Computed values

## CaFeC (space group P4/nmm)
r2SCAN+rVV10 results
average volume per atom: 16 Å³/atom

## Ba2PdCmO6 (space group No. 225)
r²SCAN results
net magnetisation: 6 μB per formula unit
saturation magnetisation μ_0M_s: 0.47 T
spin polarization at EF: 100 %

## Pd12Cu6In (space group No. 148)
r²SCAN results
average volume per atom: 14 Å³/atom

## Pd6In5Sn (space group Cmmm)
r²SCAN results
unscreened intraband plasma energy: 6.67 eV
lowest bare plasma energy over all polarisations: 6.56 eV
lowest bulk plasmon energy: 11.56 eV
plasmonic quality factor −ε1/ε2 at 633 nm: 0.57
solar absorptance of an opaque sample: 31 %
light transmittance τv of a 10 nm layer: 37 %

## Ce4O4S3 (space group No. 55)
r²SCAN results
formation energy: -3.2 eV/atom

## Pd6In2As (space group P-62m)
r²SCAN results
average volume per atom: 16 Å³/atom

## SrRh2SnP (space group P4/nmm)
r²SCAN results
average volume of strontium atoms by Bader partitioning: 17.0 Å^3
average volume of rhodium atoms by Bader partitioning: 20.0 Å^3
average volume of tin atoms by Bader partitioning: 20.9 Å^3
average volume of phosphorus atoms by Bader partitioning: 17.3 Å^3

## Ca2Ag2Si (space group Immm)
r²SCAN results
unscreened intraband plasma energy: 3.03 eV
lowest bare plasma energy over all polarisations: 2.44 eV
lowest bulk plasmon energy: 11.63 eV
plasmonic quality factor −ε1/ε2 at 633 nm: 0.29
solar absorptance of an opaque sample: 44 %
light transmittance τv of a 10 nm layer: 26 %

## WRu3Ga2 (space group P4/mmm), 99Ru Mössbauer spectrum
r²SCAN results
mean isomer shift δ with respect to metallic ruthenium: -0.39 mm/s

## LaPd3Al2 (space group No. 63)
r²SCAN results
resistivity × MFP, worst axis: 24.8 ×10⁻¹⁶ Ω m²

## NiGeTe (space group No. 31)
r²SCAN results
average partial charge on nickel by Bader partitioning: -0.13 e
average partial charge on germanium by Bader partitioning: 0.26 e
average partial charge on tellurium by Bader partitioning: -0.13 e

## HfNbIr2 (space group No. 123)
r²SCAN results
reflectance at 450 nm: 57 %
reflectance at 550 nm: 52 %
reflectance at 633 nm: 49 %
reflectance at 650 nm: 48 %